Relaxed structures from a DFT study of a Ge dangling bond (backed by two Si and one Ge) near the interface of SiO2 on relaxed Si0.5Ge0.5(001)

They can include metastable forms and reference structures, such as a clean host or a free molecule. Learned potentials proposed many of the starting structures, and made any amorphous part.

A reaction's end (Ge47H6NO72Si89, net moment 1 μB), relaxed in r2SCAN:
215
Lattice="11.1006 0 0 0 11.1006 0 0.0499 0.6202 30.3851" pbc="T T T"
O 10.441 5.542 0.121
O 10.954 0.368 0.322
O 5.37 9.187 0.411
O 3.532 10.964 0.446
Ge 6.643 1.163 0.528
Ge 1.685 7.326 0.483
Si 4.697 4.785 0.704
Si 6.619 6.302 0.737
Si 0.963 1.477 0.799
Si 9.929 10.28 0.807
Si 9.526 4.451 0.904
Si 5.853 8.303 1.71
Si 2.709 0.327 1.824
Ge 5.628 2.934 1.918
Si 2.852 5.742 1.878
Ge 0.106 8.571 1.925
Si 8.234 0.164 2.048
Ge 10.976 3.04 2.106
Si 8.197 5.65 2.321
Ge 4.234 7.184 3.228
Ge 4.126 1.591 3.29
Si 1.457 4.383 3.305
Ge 9.732 7.178 3.348
Si 6.98 9.742 3.299
Si 1.532 9.899 3.299
Ge 9.599 1.575 3.457
Si 6.936 4.17 3.548
Ge 5.532 11.179 4.642
Ge 0.038 0.127 4.693
Si 2.786 2.993 4.706
Ge 0.033 5.718 4.715
Ge 5.51 5.679 4.735
Si 2.858 8.534 4.695
Si 8.37 8.525 4.764
Si 8.326 2.92 4.922
Ge 6.933 1.457 6.15
Ge 1.434 1.563 6.092
Si 4.113 4.335 6.137
Ge 1.463 7.125 6.089
Ge 6.992 7.078 6.104
Si 4.161 9.879 6.115
Si 9.729 9.887 6.127
Si 9.734 4.349 6.153
Ge 5.545 2.948 7.497
Ge 0.041 2.971 7.51
Si 2.767 5.696 7.511
Si 8.342 5.686 7.517
Ge 0.039 8.522 7.503
Ge 5.583 8.521 7.491
Si 2.79 11.238 7.49
Si 8.348 11.207 7.523
Ge 4.138 1.543 8.9
Ge 9.713 1.544 8.882
Si 1.428 4.333 8.905
Si 6.976 4.307 8.885
Ge 4.153 7.103 8.877
Ge 9.698 7.109 8.892
Si 1.446 9.876 8.901
Si 6.985 9.867 8.903
Si 2.798 2.976 10.273
Si 8.352 2.952 10.257
Ge 5.553 5.678 10.269
Ge 11.099 5.675 10.276
Si 2.804 8.502 10.286
Si 8.323 8.511 10.278
Ge 0.028 11.234 10.287
Ge 5.581 11.242 10.289
Si 9.683 9.871 11.64
Ge 1.461 1.572 11.67
Ge 7.011 1.573 11.684
Si 4.135 4.33 11.674
Si 9.684 4.31 11.654
Ge 1.433 7.059 11.67
Ge 6.961 7.096 11.671
Si 4.173 9.866 11.662
Ge 5.608 3.044 13.048
Ge 11.118 2.984 13.042
Si 8.322 5.67 13.031
Ge 11.075 8.482 12.987
Si 2.854 11.259 13.031
Si 2.743 5.612 13.099
Ge 5.53 8.485 13.086
Si 8.363 11.23 13.06
Si 1.401 9.876 14.268
Ge 4.295 1.562 14.42
Ge 9.713 7.012 14.412
Si 7.025 9.826 14.415
Ge 9.716 1.574 14.453
Si 6.937 4.449 14.504
Ge 4.055 7.062 14.477
Si 1.353 4.204 14.692
H 0.562 3.178 15.601
Si 2.634 8.525 15.732
Si 8.319 3.037 15.786
Si 8.4 8.474 15.773
Ge 0.116 11.232 15.764
Ge 5.72 11.216 15.819
Si 2.92 2.845 15.925
Ge 0.036 5.789 16.003
Ge 5.532 5.851 15.97
Ge 3.74 10.263 16.878
Si 2.025 0.883 17.004
Si 10.205 9.434 16.956
Si 7.141 1.554 17.14
Si 0.845 7.789 17.103
Ge 9.758 4.207 17.348
Si 4.272 4.273 17.277
Si 6.953 7.355 17.279
N 10.903 2.843 17.904
H 10.363 1.988 17.965
O 8.375 0.918 18.069
O 7.606 6.261 18.285
O 6.365 8.511 18.307
H 3.947 9.852 18.328
Si 5.544 2.645 18.43
O 3.305 5.067 18.394
O 9.79 9.84 18.509
O 1.872 0.753 18.672
H 0.172 3.013 18.83
O 1.079 7.669 18.751
O 4.373 1.581 18.877
Si 8.778 5.515 19.105
Si 8.9 10.993 19.209
O 0.88 5.19 19.514
Si 2.93 1.558 19.599
Si 2.374 4.596 19.635
O 9.845 6.642 19.609
O 2.259 3.012 19.698
O 6.28 3.115 19.8
Si 0.346 6.697 19.818
Si 6.53 9.113 19.803
O 7.577 10.341 19.873
O 9.846 0.675 20.292
O 8.115 4.852 20.439
O 5.092 9.642 20.357
Si 6.69 4.223 20.886
O 5.522 5.341 20.917
O 7.042 7.975 20.859
O 3.187 1.017 21.084
O 2.933 5.048 21.071
O 3.907 7.427 21.113
O 0.692 7.135 21.329
Si 4.178 5.908 21.592
Si 4.312 8.916 21.589
Si 10.406 11.402 21.777
O 9.921 9.879 21.988
O 0.907 11.425 22.039
O 3.004 9.722 22.06
O 6.828 3.47 22.296
Si 2.504 11.256 22.255
Si 6.829 7.958 22.47
O 5.42 8.726 22.782
O 9.724 1.271 22.862
Si 0.539 6.893 22.914
O 6.826 6.446 23.025
O 4.193 5.793 23.205
O 11.008 5.45 23.269
O 8.009 8.68 23.254
Si 9.543 9.103 23.342
O 10.612 7.941 23.557
O 3.036 0.643 23.701
O 1.958 7.064 23.652
Si 6.501 3.053 23.817
O 5.092 2.283 23.933
Si 9.215 1.97 24.223
O 9.705 3.482 24.174
O 7.604 1.978 24.3
Si 3.197 6.329 24.368
Si 10.074 4.99 24.508
Si 7.139 5.925 24.534
O 9.594 10.036 24.622
Si 3.994 1.424 24.75
O 6.539 4.424 24.698
O 8.742 5.887 24.682
O 2.726 5.067 25.242
O 3.936 7.404 25.314
O 3.068 2.482 25.534
O 9.782 1.279 25.573
O 6.515 6.985 25.596
O 4.684 11.54 25.85
O 10.878 5.076 25.899
Si 10.145 10.834 25.872
O 0.649 10.657 26.015
Si 3.14 3.905 26.273
Si 5.183 7.58 26.329
O 5.253 9.139 26.769
O 4.589 4.181 26.928
Si 4.493 10.534 27.12
O 9.46 10.239 27.215
O 2.901 10.293 27.309
Si 1.431 10.914 27.415
O 2.135 3.878 27.512
Si 10.605 5.034 27.483
O 1.365 1.39 27.703
O 4.965 6.691 27.665
O 9.1 5.546 27.813
O 10.795 3.518 28.067
Si 5.15 5.137 28.101
O 0.565 6.051 28.178
Si 1.171 2.868 28.294
O 6.697 4.697 28.254
O 5.011 11.148 28.544
Si 10.144 9.695 28.577
O 0.608 10.16 28.589
O 10.192 8.099 28.745
Si 7.97 5.387 28.956
Si 0.16 7.046 29.394
O 4.4 4.964 29.526
O 7.441 6.787 29.631
H 7.412 2.295 29.674
O 1.58 2.847 29.849
O 9.316 10.325 29.808
O 8.581 4.433 30.135
Si 5.049 11.265 30.184
H 2.766 8.947 30.351

A reaction's end (Ge47H6NO72Si89, net moment 1 μB), relaxed in r2SCAN:
215
Lattice="11.1006 0 0 0 11.1006 0 0.0499 0.6202 30.3851" pbc="T T T"
O 10.431 5.551 0.114
O 10.953 0.365 0.322
O 5.374 9.186 0.405
O 3.533 10.959 0.45
Ge 6.64 1.163 0.523
Ge 1.681 7.327 0.475
Si 4.697 4.785 0.702
Si 6.62 6.302 0.733
Si 0.966 1.472 0.794
Si 9.929 10.278 0.807
Si 9.527 4.454 0.901
Si 5.856 8.304 1.706
Si 2.71 0.325 1.825
Ge 5.628 2.935 1.916
Si 2.852 5.747 1.873
Ge 0.107 8.571 1.924
Si 8.233 0.167 2.043
Ge 10.982 3.043 2.097
Si 8.197 5.651 2.319
Ge 4.234 7.189 3.224
Ge 4.126 1.594 3.289
Si 1.459 4.388 3.302
Ge 9.731 7.181 3.346
Si 6.98 9.746 3.296
Si 1.533 9.9 3.299
Ge 9.6 1.579 3.449
Si 6.936 4.172 3.546
Ge 5.533 11.184 4.639
Ge 0.037 0.131 4.69
Si 2.788 2.999 4.704
Ge 0.035 5.723 4.712
Ge 5.51 5.684 4.731
Si 2.86 8.537 4.694
Si 8.37 8.53 4.761
Si 8.329 2.923 4.918
Ge 6.934 1.462 6.148
Ge 1.432 1.57 6.088
Si 4.114 4.341 6.138
Si 9.736 4.354 6.149
Ge 1.463 7.131 6.088
Ge 6.992 7.084 6.101
Si 4.162 9.886 6.112
Si 9.728 9.891 6.125
Ge 0.041 2.978 7.51
Ge 5.549 2.956 7.498
Si 2.765 5.702 7.511
Si 8.345 5.692 7.511
Ge 0.04 8.529 7.504
Ge 5.583 8.528 7.487
Si 2.79 11.247 7.484
Si 8.348 11.212 7.521
Ge 4.136 1.553 8.896
Ge 9.711 1.552 8.88
Si 1.428 4.339 8.909
Si 6.984 4.317 8.886
Ge 4.152 7.113 8.874
Ge 9.7 7.109 8.889
Si 1.446 9.891 8.898
Si 6.985 9.872 8.9
Si 2.799 2.984 10.278
Si 8.359 2.961 10.263
Ge 5.556 5.688 10.261
Ge 11.095 5.677 10.285
Si 2.802 8.517 10.282
Si 8.323 8.512 10.272
Ge 0.034 11.252 10.287
Ge 5.578 11.251 10.282
Si 9.682 9.881 11.621
Ge 1.453 1.592 11.684
Ge 7.001 1.586 11.677
Si 4.146 4.343 11.666
Si 9.69 4.308 11.676
Ge 1.433 7.077 11.665
Ge 6.959 7.103 11.669
Si 4.168 9.882 11.66
Si 8.306 5.663 13.032
Ge 11.058 8.495 12.985
Si 8.363 11.239 13.032
Si 2.848 11.275 13.034
Ge 0.038 3.007 13.091
Ge 5.604 3.052 13.055
Si 2.761 5.642 13.087
Ge 5.535 8.508 13.079
Si 1.421 9.856 14.248
Ge 4.264 1.593 14.426
Ge 9.717 1.565 14.423
Ge 9.702 7.006 14.396
Si 7.028 9.848 14.403
Si 6.937 4.441 14.528
Ge 4.068 7.09 14.464
Si 1.442 4.307 14.574
Si 2.622 8.518 15.743
Si 8.332 3.006 15.797
Si 8.364 8.445 15.756
Ge 5.711 11.237 15.798
Si 2.828 2.865 15.902
Ge 0.035 5.746 15.948
Ge 11.114 11.266 15.921
Ge 5.496 5.842 15.979
Ge 3.765 10.246 16.869
Si 2.064 0.854 16.988
Si 10.169 9.321 16.966
H 10.306 0.811 17.134
Si 7.11 1.555 17.15
Si 0.839 7.721 17.1
Ge 9.769 4.214 17.335
Si 4.195 4.271 17.269
Si 6.921 7.347 17.277
H 10.718 2.071 17.843
N 11.042 3.026 17.974
O 8.249 0.888 18.15
O 7.59 6.257 18.276
O 6.364 8.513 18.31
H 3.962 9.859 18.327
Si 5.504 2.663 18.404
O 3.239 5.052 18.405
O 9.73 9.783 18.495
O 1.872 0.761 18.652
O 1.084 7.613 18.746
O 4.358 1.576 18.852
H 0.072 3.148 18.969
Si 8.771 5.519 19.087
Si 8.88 10.956 19.22
Si 2.929 1.541 19.601
O 0.851 5.171 19.607
O 9.832 6.644 19.608
Si 2.348 4.573 19.674
O 2.27 2.99 19.773
O 6.24 3.132 19.773
Si 0.331 6.69 19.844
Si 6.53 9.084 19.821
O 7.598 10.283 19.946
O 9.863 0.633 20.275
O 8.114 4.828 20.408
O 5.091 9.621 20.37
Si 6.683 4.217 20.868
O 5.527 5.345 20.921
O 7.019 7.917 20.856
O 3.216 0.955 21.063
O 2.936 5.039 21.094
O 3.9 7.416 21.122
O 0.661 7.176 21.344
Si 4.181 5.901 21.603
Si 4.316 8.897 21.605
Si 10.423 11.383 21.764
O 9.946 9.864 22.003
O 0.924 11.416 22.021
O 3.01 9.696 22.092
O 6.827 3.456 22.274
Si 2.515 11.235 22.252
Si 6.833 7.925 22.47
O 9.745 1.266 22.842
O 5.43 8.698 22.792
Si 0.538 6.91 22.93
O 6.836 6.416 23.032
O 4.207 5.79 23.217
O 8.024 8.65 23.233
O 11.005 5.465 23.272
Si 9.546 9.098 23.356
O 1.969 7.062 23.645
O 10.63 7.957 23.609
O 3.037 0.644 23.695
Si 6.511 3.036 23.797
O 5.102 2.267 23.921
O 9.705 3.482 24.145
Si 9.228 1.966 24.199
O 7.617 1.959 24.27
Si 3.201 6.326 24.371
Si 10.075 4.985 24.506
Si 7.142 5.903 24.543
O 9.549 10.044 24.63
Si 4.001 1.419 24.742
O 6.553 4.397 24.694
O 8.744 5.878 24.703
O 2.721 5.064 25.241
O 3.932 7.4 25.323
O 3.081 2.481 25.527
O 9.799 1.288 25.556
O 6.509 6.963 25.6
O 4.687 11.533 25.844
O 10.88 5.05 25.899
Si 10.135 10.84 25.867
O 0.638 10.64 26.003
Si 3.142 3.903 26.269
Si 5.183 7.574 26.334
O 5.258 9.135 26.767
O 4.589 4.187 26.925
Si 4.492 10.528 27.113
O 9.455 10.261 27.219
O 2.898 10.285 27.292
Si 1.427 10.905 27.4
O 2.137 3.869 27.507
Si 10.605 5.022 27.483
O 1.362 1.383 27.681
O 4.966 6.693 27.675
O 9.101 5.536 27.811
O 10.797 3.51 28.075
Si 5.149 5.137 28.103
O 0.563 6.045 28.174
Si 1.173 2.856 28.287
O 6.695 4.694 28.257
O 5.001 11.145 28.54
Si 10.143 9.699 28.572
O 0.608 10.16 28.582
O 10.192 8.1 28.726
Si 7.97 5.383 28.955
Si 0.156 7.048 29.383
O 4.397 4.96 29.527
O 7.444 6.785 29.628
H 7.409 2.297 29.668
O 1.59 2.827 29.839
O 9.319 10.318 29.811
O 8.58 4.431 30.136
Si 5.047 11.263 30.179
H 2.763 8.947 30.344

A reaction's end (Ge47H6NO72Si89, net moment 1 μB), relaxed in r2SCAN:
215
Lattice="11.1006 0 0 0 11.1006 0 0.0499 0.6202 30.3851" pbc="T T T"
O 10.443 5.527 0.119
O 10.956 0.366 0.322
O 5.368 9.184 0.413
O 3.529 10.963 0.447
Ge 6.641 1.161 0.537
Ge 1.685 7.324 0.495
Si 4.696 4.783 0.711
Si 6.616 6.3 0.744
Si 0.962 1.474 0.81
Si 9.928 10.28 0.809
Si 9.523 4.444 0.911
Si 5.851 8.302 1.716
Si 2.71 0.323 1.83
Ge 5.625 2.932 1.927
Si 2.853 5.738 1.888
Ge 0.102 8.57 1.932
Si 8.234 0.161 2.055
Ge 10.974 3.035 2.118
Si 8.197 5.649 2.326
Ge 4.237 7.18 3.237
Ge 4.125 1.587 3.299
Si 1.458 4.38 3.316
Si 6.981 9.738 3.307
Si 1.534 9.895 3.305
Ge 9.732 7.174 3.358
Ge 9.599 1.567 3.47
Si 6.939 4.165 3.555
Ge 5.534 11.175 4.649
Ge 0.042 0.12 4.705
Si 2.787 2.99 4.715
Ge 0.036 5.715 4.727
Ge 5.514 5.673 4.744
Si 2.86 8.53 4.702
Si 8.371 8.521 4.773
Si 8.325 2.916 4.932
Ge 1.436 1.561 6.104
Si 4.114 4.33 6.148
Ge 1.467 7.125 6.101
Ge 6.996 7.074 6.115
Si 4.162 9.876 6.123
Si 9.73 9.88 6.139
Ge 6.933 1.453 6.161
Si 9.734 4.344 6.162
Ge 5.549 2.948 7.51
Ge 0.04 2.969 7.52
Si 2.769 5.689 7.513
Si 8.348 5.681 7.523
Ge 0.043 8.52 7.518
Ge 5.585 8.521 7.496
Si 2.794 11.235 7.494
Si 8.35 11.204 7.526
Ge 4.136 1.541 8.911
Ge 9.709 1.539 8.893
Si 1.437 4.327 8.911
Si 6.995 4.303 8.896
Ge 4.153 7.099 8.879
Ge 9.703 7.097 8.906
Si 1.455 9.879 8.911
Si 6.992 9.864 8.907
Si 2.795 2.978 10.279
Si 8.363 2.953 10.27
Ge 5.563 5.67 10.261
Ge 11.108 5.66 10.288
Si 2.811 8.505 10.281
Si 8.33 8.511 10.278
Ge 0.038 11.235 10.296
Ge 5.593 11.238 10.287
Si 9.691 9.865 11.641
Ge 1.462 1.574 11.688
Ge 7.019 1.568 11.689
Si 4.145 4.327 11.662
Si 9.697 4.296 11.679
Ge 1.446 7.062 11.664
Ge 6.974 7.088 11.663
Si 4.18 9.868 11.652
Ge 5.61 3.049 13.041
Si 8.324 5.654 13.016
Ge 11.079 8.472 12.986
Si 2.856 11.248 13.009
Si 8.374 11.224 13.046
Ge 0.045 2.995 13.099
Si 2.78 5.628 13.073
Ge 5.552 8.5 13.068
Si 1.413 9.867 14.254
Ge 4.273 1.57 14.409
Ge 9.709 6.988 14.413
Si 7.041 9.83 14.407
Ge 9.723 1.56 14.463
Si 6.934 4.457 14.497
Ge 4.082 7.078 14.451
Si 1.478 4.285 14.56
Si 2.638 8.508 15.715
Si 8.277 3.003 15.761
Si 8.395 8.456 15.77
Ge 0.112 11.189 15.764
Ge 5.733 11.227 15.798
Si 2.861 2.862 15.896
Ge 0.102 5.742 15.95
Ge 5.528 5.844 15.953
Ge 3.789 10.219 16.862
Si 2.075 0.812 16.951
Si 10.199 9.393 16.954
Si 0.854 7.759 17.093
Si 7.129 1.54 17.152
Si 4.254 4.265 17.235
Ge 9.666 4.29 17.258
Si 6.928 7.356 17.264
H 10.879 2.057 17.487
O 8.389 0.945 18.094
N 10.684 2.804 18.157
O 7.585 6.287 18.306
O 6.341 8.511 18.299
H 3.941 9.861 18.333
Si 5.521 2.649 18.405
O 3.324 5.081 18.384
O 9.783 9.823 18.508
O 1.851 0.747 18.627
H 0.467 3.076 18.586
O 1.084 7.655 18.747
O 4.349 1.584 18.862
H 10.119 2.381 18.893
Si 8.757 5.539 19.103
Si 8.89 10.974 19.201
O 0.891 5.183 19.508
Si 2.9 1.559 19.56
O 2.195 3.015 19.59
Si 2.394 4.602 19.614
O 9.851 6.627 19.616
O 6.225 3.132 19.791
Si 0.354 6.69 19.817
Si 6.514 9.106 19.794
O 7.562 10.335 19.862
O 9.839 0.679 20.281
O 5.074 9.632 20.348
O 8.118 4.81 20.409
Si 6.673 4.223 20.876
O 5.542 5.377 20.925
O 7.032 7.977 20.858
O 3.129 1.06 21.063
O 2.97 4.986 21.059
O 3.864 7.418 21.104
O 0.707 7.11 21.329
Si 4.175 5.906 21.59
Si 4.285 8.909 21.574
Si 10.388 11.399 21.779
O 2.987 9.742 22.027
O 9.902 9.876 21.969
O 0.885 11.429 22.044
Si 2.486 11.273 22.243
O 6.819 3.469 22.283
Si 6.811 7.966 22.47
O 5.388 8.712 22.769
O 9.692 1.268 22.852
Si 0.529 6.879 22.916
O 6.832 6.456 23.028
O 4.175 5.799 23.2
O 11.01 5.433 23.274
O 7.977 8.718 23.25
Si 9.522 9.101 23.329
O 10.569 7.917 23.518
O 3.032 0.653 23.684
O 1.94 7.071 23.664
Si 6.488 3.057 23.809
O 5.081 2.286 23.922
Si 9.199 1.964 24.225
O 9.704 3.47 24.174
O 7.589 1.983 24.296
Si 3.186 6.335 24.375
Si 10.072 4.979 24.517
Si 7.136 5.928 24.537
O 9.618 10.025 24.61
Si 3.986 1.428 24.747
O 6.526 4.429 24.685
O 8.739 5.875 24.682
O 2.721 5.071 25.245
O 3.935 7.409 25.309
O 3.062 2.489 25.527
O 9.763 1.263 25.568
O 6.513 6.989 25.595
O 4.674 11.541 25.843
O 10.874 5.069 25.905
Si 10.146 10.824 25.872
O 0.651 10.668 26.013
Si 3.136 3.908 26.278
Si 5.18 7.584 26.332
O 5.251 9.144 26.763
O 4.588 4.184 26.927
Si 4.49 10.538 27.122
O 9.462 10.218 27.207
O 2.899 10.293 27.304
Si 1.43 10.917 27.419
O 2.134 3.877 27.516
Si 10.604 5.033 27.493
O 1.368 1.393 27.706
O 4.96 6.691 27.661
O 9.098 5.544 27.815
O 10.795 3.517 28.073
Si 5.149 5.138 28.105
O 6.697 4.7 28.248
O 0.566 6.054 28.177
Si 1.171 2.868 28.305
O 5.008 11.15 28.545
Si 10.143 9.689 28.581
O 0.606 10.157 28.584
O 10.192 8.094 28.755
Si 7.968 5.386 28.962
Si 0.164 7.042 29.404
O 4.401 4.965 29.528
O 7.437 6.784 29.634
H 7.409 2.29 29.679
O 9.317 10.331 29.804
O 1.58 2.847 29.858
O 8.578 4.429 30.137
Si 5.048 11.264 30.191
H 2.763 8.941 30.352

A reaction's end (Ge47H6NO72Si89, net moment 1 μB), relaxed in r2SCAN:
215
Lattice="11.1006 0 0 0 11.1006 0 0.0499 0.6202 30.3851" pbc="T T T"
O 10.441 5.54 0.119
O 10.955 0.369 0.323
O 5.37 9.187 0.412
O 3.532 10.964 0.446
Ge 6.642 1.162 0.527
Ge 1.685 7.326 0.482
Si 4.697 4.783 0.704
Si 6.618 6.302 0.737
Si 0.964 1.478 0.8
Si 9.929 10.281 0.807
Si 9.525 4.451 0.903
Si 5.854 8.304 1.711
Si 2.711 0.328 1.824
Ge 5.629 2.934 1.919
Si 2.853 5.743 1.878
Ge 0.107 8.572 1.925
Si 8.234 0.166 2.049
Ge 10.977 3.041 2.108
Si 8.198 5.651 2.321
Ge 4.235 7.185 3.229
Ge 4.128 1.592 3.292
Si 1.459 4.385 3.308
Ge 9.733 7.179 3.349
Si 6.981 9.743 3.301
Si 1.534 9.9 3.3
Ge 9.6 1.575 3.459
Si 6.938 4.17 3.549
Ge 5.534 11.182 4.644
Ge 0.04 0.127 4.696
Si 2.789 2.995 4.709
Ge 0.036 5.721 4.718
Ge 5.513 5.68 4.737
Si 2.86 8.535 4.697
Si 8.373 8.526 4.766
Si 8.327 2.922 4.925
Ge 1.435 1.566 6.094
Si 4.117 4.337 6.142
Ge 1.465 7.129 6.093
Ge 6.995 7.08 6.106
Si 4.163 9.882 6.117
Si 9.731 9.886 6.132
Ge 6.934 1.46 6.155
Si 9.737 4.351 6.155
Ge 0.042 2.971 7.514
Ge 5.549 2.952 7.507
Si 2.768 5.697 7.514
Si 8.348 5.689 7.519
Ge 0.043 8.524 7.513
Ge 5.586 8.523 7.49
Si 2.793 11.242 7.492
Si 8.351 11.209 7.526
Ge 4.137 1.548 8.907
Ge 9.714 1.545 8.89
Si 1.43 4.332 8.909
Si 6.989 4.311 8.893
Ge 4.156 7.107 8.876
Ge 9.703 7.105 8.9
Si 1.449 9.887 8.907
Si 6.987 9.868 8.904
Si 2.793 2.978 10.284
Si 8.363 2.956 10.273
Ge 5.56 5.682 10.265
Ge 11.101 5.667 10.289
Si 2.808 8.509 10.284
Si 8.327 8.514 10.279
Ge 0.034 11.246 10.301
Ge 5.585 11.245 10.29
Si 9.685 9.872 11.642
Ge 1.453 1.587 11.701
Ge 7.011 1.576 11.689
Si 4.147 4.335 11.665
Si 9.699 4.3 11.687
Ge 1.438 7.067 11.662
Ge 6.964 7.1 11.669
Si 4.176 9.873 11.662
Si 8.316 5.665 13.03
Ge 11.072 8.474 12.985
Si 2.852 11.258 13.034
Ge 0.034 2.997 13.118
Ge 5.598 3.04 13.051
Si 2.771 5.64 13.085
Ge 5.543 8.5 13.083
Si 8.37 11.238 13.061
Si 1.398 9.867 14.263
Ge 4.265 1.578 14.429
Ge 9.709 7 14.41
Si 7.026 9.84 14.418
Ge 9.713 1.566 14.479
Si 6.929 4.444 14.501
Ge 4.075 7.085 14.469
Si 1.453 4.312 14.575
Si 2.631 8.52 15.729
Si 8.302 3.025 15.786
Si 8.387 8.459 15.771
Ge 0.096 11.197 15.762
Ge 5.702 11.223 15.819
Si 2.829 2.861 15.896
Ge 0.05 5.74 15.965
Ge 5.515 5.836 15.964
Ge 3.717 10.274 16.875
Si 1.98 0.886 16.991
Si 10.196 9.397 16.955
Si 7.131 1.545 17.145
Si 0.843 7.749 17.087
Si 4.228 4.253 17.248
Ge 9.776 4.174 17.318
Si 6.942 7.33 17.271
N 10.922 2.796 17.843
H 10.353 1.968 17.975
O 8.372 0.905 18.065
O 7.614 6.228 18.257
O 6.36 8.479 18.309
H 3.927 9.864 18.326
Si 5.513 2.632 18.41
O 3.294 5.061 18.387
O 9.791 9.823 18.505
O 1.841 0.754 18.66
H 0.238 2.991 18.745
O 1.074 7.637 18.736
O 4.35 1.556 18.847
Si 8.785 5.483 19.079
Si 8.899 10.977 19.201
O 0.875 5.169 19.524
Si 2.914 1.541 19.584
Si 2.374 4.585 19.633
O 9.84 6.616 19.598
O 2.257 3.001 19.688
O 6.215 3.118 19.791
Si 0.339 6.677 19.812
Si 6.53 9.095 19.799
O 7.574 10.325 19.86
O 9.842 0.663 20.284
O 8.111 4.807 20.401
O 5.092 9.627 20.353
Si 6.676 4.214 20.868
O 5.534 5.358 20.914
O 7.048 7.965 20.86
O 3.179 1 21.067
O 2.946 5.032 21.065
O 3.896 7.42 21.109
O 0.681 7.127 21.321
Si 4.181 5.905 21.588
Si 4.31 8.906 21.585
Si 10.403 11.395 21.77
O 9.903 9.878 21.986
O 0.904 11.403 22.03
O 3.005 9.713 22.058
Si 2.501 11.247 22.248
O 6.816 3.462 22.279
Si 6.829 7.948 22.47
O 5.418 8.712 22.778
O 9.732 1.274 22.854
H 1.582 3.155 22.907
Si 0.532 6.89 22.908
O 6.83 6.436 23.024
O 4.195 5.788 23.201
O 10.992 5.452 23.266
O 8.005 8.672 23.261
Si 9.536 9.101 23.343
O 1.954 7.049 23.642
O 10.614 7.946 23.553
O 3.035 0.635 23.693
Si 6.497 3.044 23.802
O 5.088 2.276 23.925
Si 9.212 1.967 24.214
O 9.694 3.482 24.172
O 7.601 1.967 24.279
Si 3.193 6.32 24.362
Si 10.066 4.989 24.51
Si 7.134 5.915 24.534
O 9.589 10.034 24.623
Si 3.993 1.416 24.744
O 6.54 4.412 24.689
O 8.736 5.885 24.695
O 2.728 5.055 25.235
O 3.925 7.397 25.311
O 3.069 2.471 25.536
O 9.776 1.278 25.567
O 6.502 6.973 25.594
O 4.684 11.531 25.843
O 10.877 5.072 25.898
Si 10.14 10.836 25.871
O 0.645 10.66 26.013
Si 3.14 3.897 26.271
Si 5.172 7.573 26.327
O 5.245 9.132 26.766
O 4.588 4.174 26.927
Si 4.49 10.53 27.117
O 9.457 10.241 27.215
O 2.897 10.294 27.305
Si 1.427 10.915 27.413
O 2.134 3.875 27.508
Si 10.604 5.034 27.483
O 1.36 1.39 27.704
O 4.954 6.685 27.663
O 9.099 5.547 27.812
O 10.794 3.52 28.07
Si 5.146 5.133 28.1
O 0.564 6.054 28.174
Si 1.169 2.868 28.295
O 6.695 4.698 28.252
O 5.009 11.143 28.541
Si 10.142 9.696 28.577
O 0.606 10.159 28.587
O 10.189 8.1 28.746
Si 7.968 5.388 28.956
Si 0.159 7.047 29.393
O 4.399 4.959 29.527
O 7.439 6.787 29.631
H 7.412 2.296 29.674
O 1.58 2.849 29.849
O 9.316 10.327 29.809
O 8.579 4.434 30.135
Si 5.049 11.264 30.182
H 2.765 8.946 30.349
